[DFT (r2SCAN)] Ba2ZrTiO6 in Fm-3m, at 300 K: frequency below which heat is carried (50%) = 113 cm-1, frequency below which heat is carried (90%) = 276 cm-1
[DFT (r2SCAN)] Mo2C in No. 162: thermal expansion at 300 K (a) = 5.1 ppm/K, thermal expansion at 300 K (b) = 5.1 ppm/K, thermal expansion at 300 K (c) = 6.6 ppm/K [lab value: Mo2C (hexagonal, P63/mmc): linear thermal expansion coefficient = 4.1 10⁻⁶/K (in the basal plane, 298 K), linear thermal expansion coefficient = 7.5 10⁻⁶/K (along c, 298 K)]
[PBEsol + spin-orbit coupling] LaRhSn in P-62m: resistivity at 300 K = 100.0 μΩ cm
[DFT (r2SCAN)] PdCaSeO6 in No. 149: refractive indices for light polarised (across c) = 2.399, refractive indices for light polarised (along c) = 1.815
[r²SCAN + spin-orbit coupling] BiLa3O4Se3 in No. 38, hole carriers: highest power factor over relaxation time (300 K) = 26 ×10¹⁰ W/(m K² s), highest power factor over relaxation time (600 K) = 58 ×10¹⁰ W/(m K² s), highest power factor over relaxation time (900 K) = 77 ×10¹⁰ W/(m K² s)
[r²SCAN+rVV10 and r²SCAN] HfMgBa2S5 in No. 36: largest longitudinal e = 0.55 C/m², largest longitudinal d = 11.2 pC/N, largest shear d = 11.0 pC/N, size of hydrostatic d = 5.4 pC/N, largest longitudinal g = 92.6 mV m/N, largest thickness coupling k2 = 3.8 %
[DFT (r2SCAN)] ZnSeO3 in No. 14, at a temperature of 600 K: median speed (heat carriers along the worst direction) = 1.3 km/s, median lifetime (heat carriers along the worst direction) = 5.8 ps
[DFT (r2SCAN)] IrIn2BiO8 in No. 65: rms displacement at 298 K (Ir, a) = 0.054 Å, rms displacement at 298 K (Ir, b) = 0.054 Å, rms displacement at 298 K (Ir, c) = 0.046 Å, rms displacement at 298 K (O, a) = 0.085 Å, rms displacement at 298 K (O, b) = 0.100 Å, rms displacement at 298 K (O, c) = 0.068 Å